Calculated properties

When ordered Ga0.5Al0.5N [No. 166] (on the lattice of InAlN2) is calculated with revPBE, the hole mass (harmonic mean over directions) is 0.880 m_e. When AlB2-type titanium diboride (+1% biaxial strain in the (0001) plane) is calculated with DFT-PBE, the energy relative to the unstrained cell is 3.440 meV/atom and the mean in-plane stress, positive in tension is 6.444 GPa. When D022 titanium trialuminide (+0.75% biaxial strain in the (001) plane) is calculated with DFT-PBEsol (remark: without LO-TO splitting), the highest zone-center phonon frequency is 340 cm-1. We ran PET-OMat-S (machine-learned potential) on rock-salt zirconium mononitride (-2.25% biaxial strain in the (001) plane, other dimensions held) (remark: without LO-TO splitting) and found that its highest zone-center phonon frequency is 520 cm-1. We ran vdW-DF2 on AsAlNSb [R3m] (on the lattice of InAlNSb) and found that its density of states within about 0.2 eV of the Fermi level is 0.444 states/eV per atom. We ran DFT-PBEsol on TiMoN [No. 160] and found that its elastic constant C13 is 173.9 GPa, its elastic constant C33 is 436.7 GPa, its elastic constant C44 is 17.69 GPa, its Drude plasma energy (mean over directions) is 4.269 eV, its Drude plasma energy (in the basal plane) is 4.334 eV and its Drude plasma energy (along c) is 4.135 eV. We ran MACE-MPA-0 (machine-learned potential) on TaNb2 [I4/mmm] (on the lattice of TaMo2) and found that its elastic constant C44 is 25.59 GPa, its Poisson's ratio (Hill average) is 0.444, its longitudinal speed of sound in a polycrystal is 5.522 km/s, its transverse speed of sound in a polycrystal is 1.754 km/s and its elastic Debye temperature is 234.2 K. When ordered Sc0.75Al0.25N [No. 139] (+0.5% biaxial strain in the (001) plane) is calculated with DFT-PBEsol (remark: doubtful: the gap is so narrow that the bands may be inverted), the mean electron effective mass is 0.21 m_e. When In [I4/mmm] is calculated with PBE+D3, the resistivity times mean free path, ρλ (in the basal plane) is 7.002 10⁻¹⁶ Ω m² and the resistivity times mean free path, ρλ (along c) is 7.765 10⁻¹⁶ Ω m². When NaBi [P4/mmm] is calculated with DFT-PBEsol (remark: without LO-TO splitting), the highest zone-center phonon frequency is 161 cm-1. We ran HSE06@PBE on NaInSe2 [No. 166] (+3.6% biaxial strain in the (0001) plane, other dimensions held) and found that its calculated band gap is 1.61 eV. Measurements on Na2O (fluorite, Fm-3m) at ambient pressure find a = 5.55 Å (X-ray diffraction) and a density of 2.39 g/cm³ (X-ray). We ran DFT-PBEsol on disodium oxide [No. 225] (at 5 GPa) and found that its lattice constant a is 5.375 Å, its density is 2.651 g/cm³, its mean distance to the nearest neighbour is 2.327 Å, its shortest distance from Na to its first shell of neighbours is 2.327 Å, its longest distance from Na to its first shell of neighbours is 2.327 Å and its change in volume is -8.138 %.